Calculated properties

Q: What does transition-state theory on r2SCAN+rVV10 (no better than guessing on published processes) give for the initial uptake of MoCl5 after the inhibitor diethyl disulfide (100 Pa; a full layer wherever it stays) on adsorbate-free Mo(110) against non-crystalline Si<sub>3</sub>N<sub>4</sub> with 4.3 NH<sub>2</sub> and 4.3 NH per square nanometre (precursor at 10 Pa) (remark: this method missed its lab check on sticking probabilities; first steps on ideal surfaces, not a film's selectivity; one patch of a glass that a learned potential made; the slab has a lower form; this approach missed its lab check on selectivity; uptake on Mo(110) is rough; uptake on Si3N4 may be too high)?
A: The orders of magnitude by which uptake on Mo(110) is faster than on Si<sub>3</sub>N<sub>4</sub> at 250 °C is 0.0, the orders of magnitude by which uptake on Mo(110) is faster than on Si<sub>3</sub>N<sub>4</sub> at 400 °C is 0.1 and the orders of magnitude by which uptake on Mo(110) is faster than on Si<sub>3</sub>N<sub>4</sub> at 550 °C is 0.5.

Task: estimate the HSE06 on r2SCAN+rVV10 geometries result for zinc blende Al<sub>0.67</sub>Sc<sub>0.33</sub>N in which O replaces 12.5% of the anions and 4.17% of the cation sites are vacant for charge compensation (stress-free, one quasi-random Al30Sc16N42O6 cell) (remark: not checked against measurements).
Answer: energy relative to the wurtzite phase 113.4 meV per formula unit

Task: estimate the r²SCAN result for hexagonal carborundum in P6<sub>3</sub>mc, hexagonal (4H polytype, in uniaxial strain normal to (0001), lateral lattice held) (remark: not checked against measurements).
Answer: ideal strength with lateral strains fixed at zero (first peak in true stress) 47.9 GPa, engineering strain at the peak of the tensile stress–strain curve 15 % and ideal-strength-to-longitudinal-modulus ratio (σ<sub>ideal</sub>/M) 0.083

Q: What does r2SCAN-D4/SMD//B3LYP-D4 give for Si–C bond cleavage in the SiC or SiCO cluster model Si(OH)<sub>3</sub>-CH<sub>2</sub>CH<sub>2</sub>SiH<sub>3</sub> by HF<sub>2</sub>⁻ in aqueous solution (3 further explicit waters, etchant at 1 mol/L, direct path with no adduct) (remark: this method missed its lab check; the change with temperature is unreliable)?
A: The log₁₀(k<sub>TST</sub>/s⁻¹) per bond (80 °C, [etchant] = 1 M) is -9.9.

Task: estimate the LAK + Landauer transport result for the Mo2N (fcc metal with ordered N in half of its octahedral holes)(001) / bcc W(110) junction (listed from the bottom up, matched at 3:8 surface cells, strained by up to 2.7%, each crystal's close-packed rows turned from the last one's by 8°) (remark: the same calculation in r2SCAN missed its lab check on sharp joins of pure metals; an idealized interface; may not be converged).
Answer: area-specific resistance 2.63 fΩ m², mean electron reflectivity (incidence from the lower Mo<sub>2</sub>N) 68.1 %, mean electron reflection probability for incidence from the upper W 65.0 % and Landauer conductance per unit area 0.2527 ×10¹⁵ S/m²

Q: What does r²SCAN give for an O atom (bonded to 3 Ga; 3.25 Å from the defect) at interstitial H (charge -1; as a hydroxyl; nearest metals Ga at 2.4 Å, Ga at 2.4 Å, Ga at 2.5 Å, Ga at 2.8 Å and Ga at 3.2 Å) in Ga<sub>2</sub>O<sub>3</sub> in the amorphous phase (remark: not checked against measurements; a learned potential made the glass; metals trap two of the electrons, and in HSE06 such forms are almost never as stable as charge +1; includes a lasting rearrangement of the glass; without the cell's charged background, about 0.2 eV higher per unit of positive charge; with the core hole its sign may differ)?
A: The O 1s binding energy shift without final-state effects, relative to the O average in the defect-free film is 0.30 eV and the ΔE<sub>B</sub>(O 1s, initial state) with respect to the same site in the defect-free cell is -0.01 eV.

Q: What does RPBE//rev-vdW-DF2 give for the reaction 3 MoO2F2(g) + 4 CO(g) → Mo(s) + 2 MoOF3(g) + 4 CO2(g) (remark: this method missed its lab check, putting depositions too far uphill)?
A: The ZPE-uncorrected reaction energy (electronic energies only) is -1.15 eV, the ΔG at 200 °C with each gas at 1 bar is -0.09 eV, the ΔG at 300 °C with each gas at 1 bar is 0.07 eV and the ΔG at 400 °C with each gas at 1 bar is 0.23 eV.

Q: What does CCSD(T)//ωB97X-D3(BJ) give for the gas-phase dissociation iPrOH → CH3CHOH + CH3 (parent molecule: isopropanol) (remark: not checked against measurements)?
A: The 0 K bond dissociation energy is 3.67 eV.